crystal	symmetry	system	functional	remark	result
fluorine–thallium neutral-atom pair in isolation	-	lowest electronic state found, the interaction energy over the bare nuclei's repulsion	scalar-relativistic r2SCAN	not checked against measurements; lacks spin-orbit coupling, which matters here	ratio of the interatomic potential to the unscreened nuclear Coulomb repulsion at 1.5 Å 0.000387; ratio of the interatomic potential to the unscreened nuclear Coulomb repulsion at 1.6 Å -0.000124; ratio of the interatomic potential to the unscreened nuclear Coulomb repulsion at 1.8 Å -0.000718
rearranged form of bare C54-TiSi2(001), after adsorbing 15.3 Cl per nm²	-	removal of one surface atom as TiCl3(g), 1.57 nm² cell	RPBE//r2SCAN+rVV10	not checked against measurements; a rebuilt layer, which a real surface needn't reach; an upper bound	lowest removal energy found among the sites, with any ligands supplied by the surface 1.22 eV
Zr2Al	I4/mcm, no. 140	-	r2SCAN with spin–orbit coupling + Boltzmann transport	the same calculation in r2SCAN missed its lab check; the mean free path is too short for Boltzmann transport to be reliable	EMFP at 295 K, ∥ a (ρλ product / phonon-limited resistivity) 2.93 nm; c-axis electron mean free path at 295 K, ρλ/ρph 3.03 nm; current-weighted average electronic mean free path in the a direction at 295 K 3.17 nm; current-weighted average electronic mean free path in the c direction at 295 K 3.47 nm
adsorbed CHC on Ru(10-11)	-	-	optB88-vdW//rev-vdW-DF2	the same calculation in rev-vdW-DF2 missed its lab check	formation energy w.r.t. CH4(g) + H2(g) 1.66 eV
V_O near the a-SiO2/a-InGaZnO4 interface	-	1.3 Å into the amorphous InGaZnO4 from interface 1, total charge +1, reaction: H in the O vacancy → the vacancy + H on a nearby anion	HISS + transition-state theory with a kT/h prefactor	one path at one site in one model; the products have a lower arrangement; not checked against measurements	common logarithm of the zero-point-corrected back-reaction rate in s⁻¹ at 125 °C 5.8; common logarithm of the zero-point-corrected back-reaction rate in s⁻¹ at 400 °C 9.0
nitrogen–ruthenium neutral-atom pair in isolation	-	lowest electronic state found, head-on collision, by centre-of-mass energy	scalar-relativistic LDA	not checked against measurements	distance of closest approach at 1 eV 1.198 Å; distance of closest approach at 3 eV 1.169 Å; distance of closest approach at 10 eV 1.095 Å; distance of closest approach at 30 eV 0.974 Å; distance of closest approach at 100 eV 0.799 Å; distance of closest approach at 300 eV 0.624 Å
free-standing HfO2 slab (parent phase: polar orthorhombic Pca21, orientation: (101), cation layers: 8)	-	polar axis c, with 1 NH3 taken up on each face per 36 Å² cell	r2SCAN+rVV10	not checked against measurements	parent bulk phase energy with the monoclinic (P21/c) bulk set to zero 44.8 meV per cation
a-Si3N4 surface bearing 4.3 NH2 groups and 4.3 NH groups per nm²	-	reaction N-[C4H8O]* + HfI4 → N-HfI3* + [C4H8O]I* at a full inhibitor layer of butanal (bound by butanal → C4H8O*; 0.9 per nm²), 1.16 nm² cell	HSE06-D3(BJ)//r2SCAN+rVV10	not checked against measurements; an unconfirmed saddle; its edge-sharing tetrahedra may be unusually reactive; one patch of a glass that a learned potential made; the slab has a lower form	saddle-point energy relative to the isolated reactants -1.09 eV; barrier height measured from the adsorbed state 1.26 eV
rutile TiO2	-	(101) film strained 50% of the way to the lattice of RuO2, space group P21/c, the ideal rutile cell's axes	PBEsol on r2SCAN+rVV10 geometries	not checked against measurements	mean Z*aa(Ti) 6.41 e; average Ti Born charge Z* parallel to b 6.26 e; mean cc component of the Born effective charge tensor of Ti 7.62 e; mean Z*aa(O) -3.21 e; average O Born charge Z* parallel to b -3.13 e; mean cc component of the Born effective charge tensor of O -3.81 e
[Ti(C3H3O4)2(OH)2(H2O)](aq)	-	distorted octahedral, singlet, ligand bound by 3 carboxyl O, protonated at carboxyl O ×2; ligand, in any protonation state: malonate	B3LYP-D4/C-PCM with no outer waters	-	O–H bond length of the H with the most positive partial charge 0.979 Å; zero-point energy correction 480.8 kJ/mol; titanium coordination number (CN) 6
methylated a-SiO2 representing SiOCH, with surface densities of 2.8 nm⁻² for Si-CH3 and 1.4 nm⁻² for OH	-	reaction HCOOH → CH2O2(CH3)* (in which the surface's Si-C bond parts, with what it took from the surface in brackets), 1.45 nm² cell	optB88-vdW//r2SCAN+rVV10	r2SCAN+rVV10 missed its lab check on barriers; one patch of a glass that a learned potential made; the slab may have a lower form	barrier height measured from the adsorbed state 3.23 eV; saddle-point energy relative to the isolated reactants 2.38 eV
clean W(110)	-	reaction [C5H4N]* + Hf(OtBu)4 → OtBu* + [C5H4N]Hf(OtBu)3* (Hf(OtBu)4 = tetrakis(tert-butoxo)hafnium) at a full inhibitor layer of pyridine (bound by pyridine → C5H4N* + ½ H2; 4.7 per nm²), 1.48 nm² cell	r2SCAN+rVV10	not checked against measurements; from a constrained structure, not a true saddle	saddle-point energy relative to the isolated reactants 7.33 eV; barrier height measured from the adsorbed state 8.27 eV
hydroxylated m-ZrO2(-111) (4.5 μ-OH per nm²)	-	band of the symmetric Si-C stretch of CH3 bonded to Si (one mode per cell) at the reacting site after the step O-H* + SiMe3(NMe2) → O-SiMe3* + HNMe2, 1.3 nm² cell	DFT-PBEsol	the product may have lower forms	average bond length for the stretching mode 1.872 Å
[Cd(C5H7O2)(H2O)5]⁺(aq)	-	pentagonal bipyramidal, singlet, ligand bound by 2 carbonyl O; ligand, in any protonation state: acetylacetonate	B3LYP-D4/C-PCM with no outer waters	-	maximum harmonic frequency ω_max 3835 1/cm
TiN	Fm-3m, no. 225	Mn dissolved, rich limits set by the pure elements or spontaneous vacancies, ignoring other compounds	PBEsol on r2SCAN geometries	not checked against measurements	equilibrium activation energy for diffusion by the interstitial mechanism, relative to its most stable site (Ti-rich limit) 4.86 eV; equilibrium activation energy for diffusion by the interstitial mechanism, relative to its most stable site (N-rich limit) 7.40 eV
clean Cu(111)	-	inhibitor layer of acetic acid (bound by AcOH → C2H3O2* + ½ H2), 1.48 nm² cell	optB88-vdW//r2SCAN+rVV10	r2SCAN+rVV10 missed its lab check on layers' densities and losses	saturation packing density, limited by available sites or by a loss of over 0.5 eV in energy gain relative to the first molecule 6.7 molecules per nm²
polar Pca2₁ ZrO2 containing Gd on 6.25% of cation sites together with compensating O-site vacancies on 1.56% of O sites	-	clamped to the polar phase's (001) plane at +1% biaxial strain, in its own lowest orientation, one quasi-random Zr30Gd2O63 cell	DFT-PBEsol	not checked against measurements	relative energy with respect to the ferroelectric Pca2_1 film -5.0 meV per formula unit
Al6Re	Cmcm, no. 63	Re on the Al site (Re_Al), the 8g Al site	PBEsol + defect scattering theory	not checked against measurements; only the initial slope, as a whole at.% may add far less	Δρ0,avg/c in the dilute limit 110 μΩ cm per at.%
gaseous HfOI⁺	-	singlet, cation of: iodooxohafnium	ωB97X-D3(BJ)	-	r(Hf-O) 1.703 Å; r(Hf-I) 2.592 Å; I–Hf–O angle 108 deg
gas-phase reaction SbMe3 + HF → SbMe2F + CH4	-	-	transition-state theory on CCSD(T)//PBE0-D3(BJ)	not checked against measurements; the barrier from the reactants' complex may be much higher	log10 of the rate per molecule in s⁻¹ at a co-reactant partial pressure of 100 Pa and 200 °C -12.6; log10 of the rate per molecule in s⁻¹ at a co-reactant partial pressure of 100 Pa and 300 °C -9.8; log10 of the rate per molecule in s⁻¹ at a co-reactant partial pressure of 100 Pa and 400 °C -7.8
a-InGaZnO4 model prepared by cooling at 270 K/ps	-	O atom (of a hydroxyl; neighbours Ga at 1.87 Å (which has 4 O), In at 2.14 Å (6 O); H at 1.022 Å; 1.02 Å from the defect) at interstitial H (charge +1; as a hydroxyl; nearest metals Ga at 2.3 Å, Zn at 2.5 Å, Zn at 2.7 Å, In at 2.8 Å and In at 3.5 Å)	HSE06 on r2SCAN geometries	such values missed their lab check; a learned potential made the glass; includes a lasting rearrangement of the glass	oxygen-17 quadrupolar coupling C_Q 6.53 MHz; η (EFG) 0.21
YNi2Si2	I4/mmm, no. 139	(111) top surface, current along [1-10], single crystal with fully diffuse surfaces	r2SCAN + a Boltzmann size-effect model	not checked against measurements; its bulk resistivity comes from a calculation that missed its lab check	electrical resistivity at T = 295 K for a square cross-section interconnect line with 5 nm width 42.2 μΩ cm; electrical resistivity at T = 295 K for a square cross-section interconnect line with 10 nm width 32.0 μΩ cm; electrical resistivity at T = 295 K for a square cross-section interconnect line with 20 nm width 26.5 μΩ cm
reaction OsO2F2(g) → OsO2F(g) + F(g)	-	-	r2SCAN-D4//ωB97X-D3(BJ)	not checked against measurements	0 K bond dissociation energy 3.57 eV
transition state of the gas-phase reaction Si(CH3)3(N(CH3)2) + Si(OCH3)(OSiH3)3 → Si(CH3)3(OCH3) + Si(OSiH3)3(N(CH3)2)	-	singlet path; second reactant: a molecular model of a methoxy group; surface modeled: silica	ωB97X-D3(BJ)	-	imag. freq. (abs. value) 62 1/cm; sum of Hirshfeld atomic charges Σq over the fragment from reactant 1 0.16 e